Calculations on Fe2PtNi (#65) with PBEsol yield a mean atomic volume of 12 Å³/atom.